Calculated properties

- Co (Fm-3m), unsupported (100) film with a thickness of 1.73 nm, made, 10 monolayers, 300 K, transport along [011]: GGA-PBEsol (remark: not checked against measurements) width-normalised Sharvin conductance G$_{Sh}$/W 32.6 G₀/nm, area-specific ballistic conductance G$_{bal}$/A 1.46 ×10¹⁵ S/m², conductance per unit cross section relative to bulk in the ballistic limit 0.878, (σ/τ)/(σ/τ)_bulk at equal constant τ 0.847, relative contribution of the majority spin channel to the total ballistic conductance 36 %
- Al$_3$Sc (Pm-3m), unsupported (111) film with a thickness of 1.18 nm, made, 5 atomic layers thick, top surface covered by an ordered chlorine overlayer at 3.5 atoms nm⁻², T = 300 K, current ∥ [10-1]: r²SCAN (remark: not checked against measurements) ballistic-limit G/W (chemical potential shift Δμ = -0.2 eV) 5.16 G₀/nm, ballistic-limit G/W (chemical potential shift Δμ = -0.1 eV) 4.44 G₀/nm, ballistic-limit G/W (chemical potential shift Δμ = +0.1 eV) 4.08 G₀/nm, ballistic-limit G/W (chemical potential shift Δμ = +0.2 eV) 3.94 G₀/nm
- CoSi$_2$ (Fm-3m), unsupported (111) film with a thickness of 0.51 nm, made, 5 atomic planes, both surfaces truncated at the Si plane 1.53 Å above the next Si plane, current in the [10-1] direction at 300 K: r²SCAN (remark: not checked against measurements) ballistic-limit G/W (chemical potential shift Δμ = -0.2 eV) 6.20 G₀/nm, ballistic-limit G/W (chemical potential shift Δμ = -0.1 eV) 6.04 G₀/nm, ballistic-limit G/W (chemical potential shift Δμ = +0.1 eV) 5.35 G₀/nm, ballistic-limit G/W (chemical potential shift Δμ = +0.2 eV) 5.55 G₀/nm
- Ir (Fm-3m), free-standing 0.68 nm thick (110) film, 5 atomic layers, with 9.5 Cl atoms/nm² adsorbed in an ordered layer on the top face, 300 K, current along [1-10]: PBEsol + non-self-consistent spin-orbit coupling on rescaled r²SCAN geometries (remark: not checked against measurements; functionals differ widely on its moments; the adsorbed atoms are so close that they probably repel and overlap) ballistic-limit G/W (chemical potential shift Δμ = -0.2 eV) 10.3 G₀/nm, ballistic-limit G/W (chemical potential shift Δμ = -0.1 eV) 10.4 G₀/nm, ballistic-limit G/W (chemical potential shift Δμ = +0.1 eV) 13.0 G₀/nm, ballistic-limit G/W (chemical potential shift Δμ = +0.2 eV) 12.3 G₀/nm
- NiAl (Pm-3m), free-standing 0.72 nm thick (100) film, 5 atomic layers, both faces Al-terminated, 300 K, current along [011]: PBEsol on rescaled r²SCAN geometries (remark: not checked against measurements; a slightly lower magnetic state may exist) width-normalised Sharvin conductance G$_{Sh}$/W 11.9 G₀/nm, area-specific ballistic conductance G$_{bal}$/A 1.29 ×10¹⁵ S/m², conductance per unit cross section relative to bulk in the ballistic limit 1.25, (σ/τ)/(σ/τ)_bulk at equal constant τ 1.14
- Mo (Im-3m), unsupported (110) film with a thickness of 1.12 nm, made, 5 atomic layers thick, top surface covered by an ordered hydrogen overlayer at 7.1 atoms nm⁻², T = 300 K, current ∥ [1-1-1]: r²SCAN (remark: not checked against measurements) width-normalised Sharvin conductance G$_{Sh}$/W 16.8 G₀/nm, area-specific ballistic conductance G$_{bal}$/A 1.16 ×10¹⁵ S/m², conductance per unit cross section relative to bulk in the ballistic limit 0.967, (σ/τ)/(σ/τ)_bulk at equal constant τ 0.669, fraction of the adsorbate-free film's ballistic conductance along the same lattice direction 0.877
- MoP (P-6m2), unsupported (0001) film with a thickness of 1.11 nm, made, 7 atomic layers thick, Mo-terminated top and bottom, top side covered with 5.5 ordered O adatoms per nm², current in the [1-100] direction at 300 K: RPBE on rescaled r²SCAN geometries (remark: not checked against measurements) width-normalised Sharvin conductance G$_{Sh}$/W 7.94 G₀/nm, area-specific ballistic conductance G$_{bal}$/A 0.550 ×10¹⁵ S/m², conductance per unit cross section relative to bulk in the ballistic limit 0.921, (σ/τ)/(σ/τ)_bulk at equal constant τ 0.416, fraction of the adsorbate-free film's ballistic conductance along the same lattice direction 0.842
- TiN (Fm-3m), free-standing 0.64 nm thick (100) film, 3 atomic layers, with 5.6 F atoms/nm² adsorbed in an ordered layer on the top face, 300 K, current along [001]: r²SCAN (remark: not checked against measurements) width-normalised Sharvin conductance G$_{Sh}$/W 6.99 G₀/nm, area-specific ballistic conductance G$_{bal}$/A 0.853 ×10¹⁵ S/m², conductance per unit cross section relative to bulk in the ballistic limit 0.757, (σ/τ)/(σ/τ)_bulk at equal constant τ 0.634, fraction of the adsorbate-free film's ballistic conductance along the same lattice direction 0.796
- Rh (Fm-3m), unsupported (100) film with a thickness of 1.33 nm, made, 7 monolayers, 300 K, transport along [011]: PBEsol + non-self-consistent spin-orbit coupling on rescaled r²SCAN geometries (remark: not checked against measurements) ballistic-limit G/W (chemical potential shift Δμ = -0.2 eV) 30.2 G₀/nm, ballistic-limit G/W (chemical potential shift Δμ = -0.1 eV) 29.4 G₀/nm, ballistic-limit G/W (chemical potential shift Δμ = +0.1 eV) 29.3 G₀/nm, ballistic-limit G/W (chemical potential shift Δμ = +0.2 eV) 29.6 G₀/nm
- Ru (P6$_3$/mmc), unsupported (10-10) film with a thickness of 1.17 nm, made, 10-atomic-layer film at 300 K, current flow parallel to [0001], two Ru-terminated surfaces with a first interlayer distance of 0.78 Å as cleaved, 8.7 N adatoms per nm² in an ordered array on the upper one: r²SCAN (remark: not checked against measurements; magnetic here, unlike the bulk, perhaps spuriously; functionals differ widely on its moments) width-normalised Sharvin conductance G$_{Sh}$/W 13.1 G₀/nm, area-specific ballistic conductance G$_{bal}$/A 0.867 ×10¹⁵ S/m², conductance per unit cross section relative to bulk in the ballistic limit 0.516, (σ/τ)/(σ/τ)_bulk at equal constant τ 0.257, relative contribution of the majority spin channel to the total ballistic conductance 54 %, fraction of the adsorbate-free film's ballistic conductance along the same lattice direction 0.808
- W (Im-3m), unsupported (110) film with a thickness of 0.67 nm, made, 3 monolayers, 300 K, transport along [001]: RPBE on rescaled r²SCAN geometries (remark: not checked against measurements) ballistic-limit G/W (chemical potential shift Δμ = -0.2 eV) 13.8 G₀/nm, ballistic-limit G/W (chemical potential shift Δμ = -0.1 eV) 12.8 G₀/nm, ballistic-limit G/W (chemical potential shift Δμ = +0.1 eV) 10.8 G₀/nm, ballistic-limit G/W (chemical potential shift Δμ = +0.2 eV) 10.8 G₀/nm
- Cu (Fm-3m), unsupported (111) film with a thickness of 3.1 nm, made, 15 atomic layers thick, top surface covered by an ordered hydrogen overlayer at 9 atoms nm⁻², T = 300 K, current ∥ [10-1]: PBEsol on rescaled r²SCAN geometries (remark: not checked against measurements) ballistic-limit G/W (chemical potential shift Δμ = -0.2 eV) 33.0 G₀/nm, ballistic-limit G/W (chemical potential shift Δμ = -0.1 eV) 32.9 G₀/nm, ballistic-limit G/W (chemical potential shift Δμ = +0.1 eV) 32.5 G₀/nm, ballistic-limit G/W (chemical potential shift Δμ = +0.2 eV) 32.6 G₀/nm
- RuAl (Pm-3m), unsupported (110) film with a thickness of 2.95 nm, made, 14 atomic layers thick, top surface covered by an ordered fluorine overlayer at 7.9 atoms nm⁻², T = 300 K, current ∥ [001]: PBEsol on rescaled r²SCAN geometries (remark: not checked against measurements; functionals differ widely on its moments) width-normalised Sharvin conductance G$_{Sh}$/W 44.6 G₀/nm, area-specific ballistic conductance G$_{bal}$/A 1.17 ×10¹⁵ S/m², conductance per unit cross section relative to bulk in the ballistic limit 0.915, (σ/τ)/(σ/τ)_bulk at equal constant τ 0.767, fraction of the adsorbate-free film's ballistic conductance along the same lattice direction 0.976
- MoSi$_2$ (I4/mmm), unsupported (101) film with a thickness of 1.19 nm, made, 12 atomic planes, Si termination top and bottom, bulk-truncated d$_{12}$(Si–Mo) = 0.99 Å, 300 K, I ∥ [010]: PBEsol on rescaled r²SCAN geometries (remark: not checked against measurements) width-normalised Sharvin conductance G$_{Sh}$/W 7.58 G₀/nm, area-specific ballistic conductance G$_{bal}$/A 0.497 ×10¹⁵ S/m², conductance per unit cross section relative to bulk in the ballistic limit 4.22, (σ/τ)/(σ/τ)_bulk at equal constant τ 2.62
- CoAl (Pm-3m), free-standing 3.02 nm thick (111) film, 37 atomic layers, both faces Al-terminated, 300 K, current along [10-1]: GGA-PBEsol (remark: not checked against measurements) ballistic-limit G/W (chemical potential shift Δμ = -0.2 eV) 15.8 G₀/nm, ballistic-limit G/W (chemical potential shift Δμ = -0.1 eV) 16.6 G₀/nm, ballistic-limit G/W (chemical potential shift Δμ = +0.1 eV) 16.2 G₀/nm, ballistic-limit G/W (chemical potential shift Δμ = +0.2 eV) 19.7 G₀/nm
- CuAl$_2$ (I4/mcm), unsupported (110) film with a thickness of 0.99 nm, made, 9 atomic planes, both surfaces truncated at the Al plane 1.35 Å above the next Al plane, ordered array of 4.9 O adatoms per nm² on the upper surface, current in the [001] direction at 300 K: r²SCAN (remark: not checked against measurements) ballistic-limit G/W (chemical potential shift Δμ = -0.2 eV) 7.11 G₀/nm, ballistic-limit G/W (chemical potential shift Δμ = -0.1 eV) 7.58 G₀/nm, ballistic-limit G/W (chemical potential shift Δμ = +0.1 eV) 7.22 G₀/nm, ballistic-limit G/W (chemical potential shift Δμ = +0.2 eV) 6.48 G₀/nm
- NiSi (Pnma), free-standing 1.84 nm thick (010) film, 11 atomic layers, with 3.5 N atoms/nm² adsorbed in an ordered layer on the top face, 300 K, current along [100]: RPBE on rescaled r²SCAN geometries (remark: not checked against measurements) width-normalised Sharvin conductance G$_{Sh}$/W 11.3 G₀/nm, area-specific ballistic conductance G$_{bal}$/A 0.470 ×10¹⁵ S/m², conductance per unit cross section relative to bulk in the ballistic limit 0.738, (σ/τ)/(σ/τ)_bulk at equal constant τ 0.523, fraction of the adsorbate-free film's ballistic conductance along the same lattice direction 0.795
- RhAl (Pm-3m), free-standing 0.84 nm thick (110) film, 4 atomic layers, 300 K, current along [001]: PBEsol on rescaled r²SCAN geometries (remark: not checked against measurements) ballistic-limit G/W (chemical potential shift Δμ = -0.2 eV) 7.91 G₀/nm, ballistic-limit G/W (chemical potential shift Δμ = -0.1 eV) 8.13 G₀/nm, ballistic-limit G/W (chemical potential shift Δμ = +0.1 eV) 7.76 G₀/nm, ballistic-limit G/W (chemical potential shift Δμ = +0.2 eV) 7.73 G₀/nm
- PtSi (Pnma), free-standing 0.9 nm thick (010) film, 5 atomic layers, 300 K, current along [001]: PBEsol + non-self-consistent spin-orbit coupling on rescaled r²SCAN geometries (remark: not checked against measurements) ballistic-limit G/W (chemical potential shift Δμ = -0.2 eV) 3.07 G₀/nm, ballistic-limit G/W (chemical potential shift Δμ = -0.1 eV) 3.06 G₀/nm, ballistic-limit G/W (chemical potential shift Δμ = +0.1 eV) 3.09 G₀/nm, ballistic-limit G/W (chemical potential shift Δμ = +0.2 eV) 3.43 G₀/nm
- TiSi$_2$ (Fddd), unsupported (111) film with a thickness of 1.24 nm, made, [10-1] transport at 300 K, thickness of 20 atomic layers, both outermost layers Si, each 0.28 Å from the subsurface Si layer as cut, lattice parameters ordered a < b < c: PBEsol on rescaled r²SCAN geometries (remark: not checked against measurements; partly reconstructed from the ideal cut) width-normalised Sharvin conductance G$_{Sh}$/W 6.17 G₀/nm, area-specific ballistic conductance G$_{bal}$/A 0.387 ×10¹⁵ S/m², conductance per unit cross section relative to bulk in the ballistic limit 0.661, (σ/τ)/(σ/τ)_bulk at equal constant τ 0.336